DFT results

At the TASK on r²SCAN geometries level, oxygen-doped cubic BN (space group F-43m), 6.25% N-site substitution, 5.3×10²¹ cm⁻³ (regularly spaced neutral dopants, constrained to the pristine r2SCAN cell, no SO coupling) (remark: not checked against measurements) shows an electron Fermi energy (EF − Ec) from the unperturbed host band structure at the same carrier concentration of 1.193 eV and a density of states at the Fermi energy for a rigid-band model of the pristine host with equal electron density of 7.5e+21 per eV per cm³.
At the TASK on r²SCAN geometries level, aluminum-doped cubic ZnS (space group F-43m), 6.25% Zn-site substitution, 1.6×10²¹ cm⁻³ (regularly spaced neutral dopants, constrained to the pristine r2SCAN cell, no SO coupling) (remark: not checked against measurements; the Fermi level is uncertain; the sampled k-points may miss some valleys) shows a Fermi level position above the CBM of 0.963 eV.
According to LAK on r²SCAN geometries, heavily doped ZnSe (F-43m) with 3.12% substitution of Se by Br ([Br] = 6.9×10²⁰ cm⁻³) (regularly spaced neutral dopants, constrained to the pristine r2SCAN cell, no SO coupling) (remark: not checked against measurements; the sampled k-points may miss some valleys) has a Fermi level position above the CBM (pristine host, same electron density, compensating jellium) of 1.074 eV.
At the r2SCAN meta-GGA level, arsenic-doped diamond (Fd-3m, 0.781% of C sites substituted, 1.4×10²¹ cm⁻³) (regularly spaced neutral dopants, constrained to the pristine r2SCAN cell, no SO coupling) (remark: not checked against measurements) shows a Fermi level position above the CBM of 0.270 eV.
According to r2SCAN meta-GGA, 2H-CdSe (P6₃mc) with Al substituting for 2.78% of the Cd, 4.9×10²⁰ cm⁻³ (ordered neutral dopants, r2SCAN+rVV10 lattice parameters of the pristine host, spin-orbit coupling neglected) (remark: not checked against measurements) has a Fermi level position above the CBM (pristine host, same electron density, compensating jellium) of 1.100 eV.
According to HSE06 on r²SCAN geometries, cubic ZnS (F-43m) doped with Cl on 3.12% of the S sites (8.0×10²⁰ cm⁻³) (regularly spaced neutral dopants, constrained to the pristine r2SCAN cell, no SO coupling) (remark: not checked against measurements) has an electron Fermi energy (EF − Ec) from the unperturbed host band structure at the same carrier concentration of 1.032 eV and a density of states at the Fermi energy for a rigid-band model of the pristine host with equal electron density of 2.6e+21 per eV per cm³.
According to r2SCAN meta-GGA, BAs (F-43m) with Si on 1.56% of the B sites (5.7×10²⁰ cm⁻³) (periodic array of neutral dopants, at the undoped r2SCAN lattice, no spin-orbit coupling) (remark: not checked against measurements) has a Fermi level position above the CBM (pristine host, same electron density, compensating jellium) of 0.199 eV.
According to r2SCAN meta-GGA, 2H-CdSe (P6₃mc) with Ga substituting for 2.78% of the Cd, 4.9×10²⁰ cm⁻³ (ordered neutral dopants, r2SCAN+rVV10 lattice parameters of the pristine host, spin-orbit coupling neglected) (remark: not checked against measurements) has an electron Fermi energy (EF − Ec) from the unperturbed host band structure at the same carrier concentration of 1.096 eV and a density of states at the Fermi energy for a rigid-band model of the pristine host with equal electron density of 1.1e+21 per eV per cm³.
According to LAK on r²SCAN geometries, anatase TiO2 (I41/amd) containing 1.8×10²¹ cm⁻³ substitutional Cl on O sites (3.12% site fraction) (periodic neutral dopants, r2SCAN lattice of the undoped material, dopant site symmetry m, SOC not included) (remark: not checked against measurements) has a Fermi level position above the CBM (pristine host, same electron density, compensating jellium) of 0.438 eV.
According to TASK on r²SCAN geometries, heavily doped InSb (F-43m) with 6.25% substitution of In by Ge ([Ge] = 9.0×10²⁰ cm⁻³) (ordered neutral dopants, r2SCAN+rVV10 lattice parameters of the pristine host, spin-orbit coupling neglected) (remark: not checked against measurements) has an electron Fermi energy (EF − Ec) from the unperturbed host band structure at the same carrier concentration of 1.122 eV and a density of states at the Fermi energy for a rigid-band model of the pristine host with equal electron density of 4.5e+21 per eV per cm³.
At the HSE06 on r²SCAN geometries level, MgZnO2(Pmc21):Nb_Zn 6.25%, 1.3×10²¹ cm⁻³ (chemically ordered alloy, periodic neutral impurities, r2SCAN lattice of the undoped host, spin-orbit coupling neglected) (remark: not checked against measurements) shows a Fermi level position above the CBM (pristine host, same electron density, compensating jellium) of 1.144 eV.
At the LAK on r²SCAN geometries level, InGaZnO4 (R3m) with Tl on 6.25% of the Zn sites (7.7×10²⁰ cm⁻³) (crystal with Ga and Zn in separate layers, periodic array of neutral dopants, at the undoped r2SCAN lattice, no spin-orbit coupling) (remark: not checked against measurements) shows a Fermi level position above the CBM (pristine host, same electron density, compensating jellium) of 0.973 eV.
At the TASK on r²SCAN geometries level, Zn2SnO4 (P4122):In_Zn 6.25%, 1.5×10²¹ cm⁻³ (ordered neutral dopants, site CN = 6 (O neighbors), undoped-host lattice (r2SCAN), site sym. 2, w/o SOC) (remark: not checked against measurements; another form is close in energy, and other methods may prefer it) shows a Fermi level position above the CBM of 1.296 eV.
According to TASK on r²SCAN geometries, MgZnO2 (Pmc2₁) with Cl replacing 1.56% of the O atoms, a dopant density of 6.6×10²⁰ cm⁻³ (ordered alloy, periodic array of neutral dopants, site beside 2 Mg and 2 Zn, at the undoped r2SCAN lattice, site symmetry m, no spin-orbit coupling) (remark: not checked against measurements; another form is close in energy, and other methods may prefer it) has a Fermi level position above the CBM of 0.679 eV.
According to TASK on r²SCAN geometries, the P-4m2 phase of Si3Ge with bismuth substituted for 1.04% of its silicon atoms (3.8×10²⁰ dopants per cm³) (ordered alloy, neutral dopants (periodic supercell), site neighbored by 2 Si and 2 Ge, pristine r2SCAN lattice, site symmetry mm2, spin-orbit coupling excluded) (remark: not checked against measurements; another form is close in energy, and other methods may prefer it; the sampled k-points may miss some valleys) has a Fermi level position above the CBM (pristine host, same electron density, compensating jellium) of 0.350 eV.
At the TASK on r²SCAN geometries level, α-Ga2O3 in space group R-3c with Si on 1.56% of its Ga sites, N(Si) = 6.5×10²⁰ cm⁻³ (regularly spaced neutral dopants, constrained to the pristine r2SCAN cell, no SO coupling) (remark: not checked against measurements) shows a Fermi level position above the CBM (pristine host, same electron density, compensating jellium) of 0.825 eV.
According to TASK on r²SCAN geometries, BAs (space group F-43m) doped with Si to 1.1×10²¹ cm⁻³ (3.12% substitution of B) (regularly spaced neutral dopants, constrained to the pristine r2SCAN cell, no SO coupling) (remark: not checked against measurements) has a Fermi level position above the CBM of 0.305 eV.
According to TASK on r²SCAN geometries, ZnO (P63mc) with Mo on 1.39% of the Zn sites (5.9×10²⁰ cm⁻³) (periodic array of neutral dopants, at the undoped r2SCAN lattice, site symmetry 3m, no spin-orbit coupling) (remark: not checked against measurements) has a Fermi level position above the CBM (pristine host, same electron density, compensating jellium) of 1.149 eV.
According to LAK on r²SCAN geometries, rutile GeO2:Sb (P42/mnm) with Sb_Ge on 6.25% of Ge sites, 2.2×10²¹ cm⁻³ (regularly spaced neutral dopants, constrained to the pristine r2SCAN cell, no SO coupling) (remark: not checked against measurements) has a Fermi level position above the CBM (pristine host, same electron density, compensating jellium) of 1.550 eV.
According to TASK on r²SCAN geometries, 2H-CdSe (P6₃mc) with In substituting for 2.78% of the Cd, 4.9×10²⁰ cm⁻³ (ordered neutral dopants, r2SCAN+rVV10 lattice parameters of the pristine host, spin-orbit coupling neglected) (remark: not checked against measurements) has a Fermi level position above the CBM (pristine host, same electron density, compensating jellium) of 0.964 eV.
According to LAK on r²SCAN geometries, tetragonal SnO2 (P42/mnm) doped with 5.7×10²⁰ cm⁻³ P (2.08% of the Sn sites) (regularly spaced neutral dopants, constrained to the pristine r2SCAN cell, no SO coupling) (remark: not checked against measurements) has an electron Fermi energy (EF − Ec) from the unperturbed host band structure at the same carrier concentration of 0.861 eV and a density of states at the Fermi energy for a rigid-band model of the pristine host with equal electron density of 1.2e+21 per eV per cm³.
According to LAK on r²SCAN geometries, anatase TiO2 (I41/amd) containing 1.8×10²¹ cm⁻³ substitutional W on Ti sites (6.25% site fraction) (regularly spaced neutral dopants, constrained to the pristine r2SCAN cell, no SO coupling) (remark: not checked against measurements) has an electron Fermi energy (EF − Ec) from the unperturbed host band structure at the same carrier concentration of 0.596 eV and a density of states at the Fermi energy for a rigid-band model of the pristine host with equal electron density of 1.5e+22 per eV per cm³.
According to TASK on r²SCAN geometries, heavily doped GaP (F-43m) with 1.56% substitution of P by Se ([Se] = 3.9×10²⁰ cm⁻³) (regularly spaced neutral dopants, constrained to the pristine r2SCAN cell, no SO coupling) (remark: not checked against measurements) has an electron Fermi energy (EF − Ec) from the unperturbed host band structure at the same carrier concentration of 0.146 eV and a density of states at the Fermi energy for a rigid-band model of the pristine host with equal electron density of 4.2e+21 per eV per cm³.
At the TASK on r²SCAN geometries level, W-doped InGaZnO4 (R3m, 4% of Zn sites, 4.9×10²⁰ cm⁻³) (Ga and Zn on distinct layers, neutral supercell dopants, host r2SCAN lattice constants, 3m site symmetry, SOC neglected) (remark: not checked against measurements) shows a Fermi level position above the CBM of 1.042 eV.